half-Heusler ZrCoBi(110) on top of tetragonal MgF₂(110) was studied in r2SCAN+rVV10, where its work of separation equals 0.516 J/m², its shortest distance across equals 2.28 Å and its interface dipole equals -0.0722 eV.
rhombohedral Sr₂NBr(101̄1) on top of cubic Si(100), lattice match 2 was studied in r2SCAN+rVV10, where its work of separation equals 1.21 J/m², its shortest distance across equals 1.72 Å and its interface dipole equals -1.75 eV.
Within r2SCAN+rVV10, hexagonal Ti(101̄0) on top of tetragonal TiAl₃(101) is found to have a work of separation of 4.27 J/m², a shortest distance across of 2.63 Å and a contact potential of -0.508 eV.
Within r2SCAN+rVV10, cubic TiC(100) on top of hexagonal CdSe(101̄0) (remark: this method failed a lab check: work of separation) is found to have a work of separation of 0.663 J/m².
Fm-3m Al(100) on Pa-3 RuS2(100) was studied in r2SCAN+rVV10 (remark: this method failed a lab check: work of separation), where its work of separation equals 1.95 J/m².
Within r2SCAN+rVV10, cubic SrMg(110) on top of cubic SrTl(110) is found to have a work of separation of 1.22 J/m², a shortest distance across of 3.42 Å and a contact potential of -0.211 eV.
Within r2SCAN+rVV10, P63/m PrBr3(10-10) on P42/mnm TiO2(101) is found to have a work of separation of 0.704 J/m², a shortest distance across of 2.44 Å and an interface dipole of 0.410 eV.
body-centered cubic Na(110) on top of hexagonal Pd₂Ge(101̄0), lattice match 2 was studied in r2SCAN+rVV10, where its work of separation equals 1.51 J/m², its shortest distance across equals 2.80 Å and its contact potential equals -1.87 eV.
Within r2SCAN+rVV10, rhombohedral RbIO₃(112̄0) on top of tetragonal CuInSe₂(101) is found to have a work of separation of 0.547 J/m², a shortest distance across of 2.23 Å and an interface dipole of -1.47 eV.
Within r2SCAN+rVV10, a Cu(001)/N-terminated ε-TaN-structured TaN(112̄1) stack is found to have a work of separation of 2.49 J/m², a work of adhesion (at most twice the metal's surface energy) of 2.49 J/m², a contact angle of 76.5 degrees and a spacing of 1.40 Å.
cubic FeCo(110) on top of rock-salt NbN(100) was studied in r2SCAN+rVV10, where its work of separation equals 2.70 J/m², its shortest distance across equals 2.22 Å and its contact potential equals 1.81 eV.
R-3m Ge4As2Te7(0001) on Fm-3m Rb2O(111) was studied in r2SCAN+rVV10, where its work of separation equals 0.341 J/m², its shortest distance across equals 3.64 Å and its interface dipole equals 2.37 eV.
tetragonal ScVO₄(100) on top of orthorhombic CaSO₄(100) was studied in r2SCAN+rVV10, where its work of separation equals 1.15 J/m², its shortest distance across equals 2.28 Å and its interface dipole equals 0.470 eV.
body-centered cubic Na(110) on top of hexagonal TiB₂(101̄2), lattice match 3 was studied in r2SCAN+rVV10, where its work of separation equals 1.59 J/m², its shortest distance across equals 2.53 Å and its contact potential equals -2.19 eV.
rhombohedral CsICl₂(101̄1) on top of M-GdNbO₄(010) was studied in r2SCAN+rVV10, where its work of separation equals 0.249 J/m², its shortest distance across equals 2.20 Å and its interface dipole equals 1.10 eV.
fcc Cu(111) on top of L12 NbRh₃(111), lattice match 4 was studied in r2SCAN+rVV10, where its work of separation equals 3.90 J/m², its shortest distance across equals 2.43 Å and its contact potential equals -0.312 eV.
Within r2SCAN+rVV10, hexagonal NiAs(101̄1) on top of orthorhombic CaSnO₃(010) (remark: this method failed a lab check: work of separation) is found to have a work of separation of 1.34 J/m².
hexagonal MoS₂(0001) on top of rhombohedral MgPdF₆(011̄2) was studied in r2SCAN+rVV10, where its work of separation equals 0.257 J/m², its shortest distance across equals 2.78 Å and its interface dipole equals -1.72 eV.
cubic InSb(110) on top of chalcopyrite CuInTe₂(110) was studied in r2SCAN+rVV10, where its work of separation equals 0.992 J/m², its shortest distance across equals 2.52 Å and its interface dipole equals -0.186 eV.
Within r2SCAN+rVV10, I4/mmm TiAl3(101) on Fm-3m Cu(110), fit 3 is found to have a work of separation of 3.71 J/m², a shortest distance across of 2.29 Å and a contact potential of -0.0864 eV.
Within r2SCAN+rVV10, cubic TiN(100) on top of orthorhombic CsO(011) (remark: this method failed a lab check: work of separation) is found to have a work of separation of 0.304 J/m².
Pm-3m LaMg(111) on P63/mmc MoS2(0001) was studied in r2SCAN+rVV10 (remark: this method failed a lab check: work of separation), where its work of separation equals 1.32 J/m².
Within r2SCAN+rVV10, monoclinic AlWO₄(201̄) on top of orthorhombic MgB₇(011) is found to have a work of separation of 2.00 J/m², a shortest distance across of 1.42 Å and an interface dipole of 0.466 eV.
rhombohedral BaTiO₃(112̄0) on top of tetragonal BaTe₂(112) was studied in r2SCAN+rVV10, where its work of separation equals 0.954 J/m², its shortest distance across equals 2.48 Å and its interface dipole equals -0.217 eV.
a CuZn(110)/YAlO₃(001) stack was studied in r2SCAN+rVV10 (remark: this method failed a lab check: a work of adhesion's change between two substrates), where its work of separation equals 1.27 J/m², its work of adhesion (at most twice the metal's surface energy) equals 1.27 J/m² and its contact angle equals 102 degrees.
hexagonal Nb₃Se₄(101̄0) on top of orthorhombic Cu₂SnTe₃(010) was studied in r2SCAN+rVV10, where its work of separation equals 0.828 J/m², its shortest distance across equals 2.46 Å and its contact potential equals -0.877 eV.
Within r2SCAN+rVV10, rhombohedral KYS₂(101̄1) on top of cubic Si(100) is found to have a work of separation of 1.05 J/m², a shortest distance across of 2.22 Å and an interface dipole of -2.10 eV.
Within r2SCAN+rVV10, I4/mmm In(101) on R-3m B13C2(0001) is found to have a work of separation of 2.01 J/m², a shortest distance across of 2.43 Å and a contact potential of -1.30 eV.
Pnma TiSi(001) on F-43m AlAs(110) was studied in r2SCAN+rVV10 (remark: this method failed a lab check: work of separation), where its work of separation equals 1.31 J/m².
Within r2SCAN+rVV10, trigonal HfSe₂(0001) on top of cubic InSb(110) is found to have a work of separation of 0.211 J/m², a shortest distance across of 3.52 Å and an interface dipole of 0.358 eV.
Within r2SCAN+rVV10, 3C-Ag(100) on top of SnSe(010) (Cmcm) (remark: this method failed a lab check: work of separation) is found to have a work of separation of 1.02 J/m².
Within r2SCAN+rVV10, cubic ScAl₃(111) on top of cubic Fe₃O₄(111) is found to have a work of separation of 2.47 J/m², a shortest distance across of 1.87 Å and a contact potential of -0.790 eV.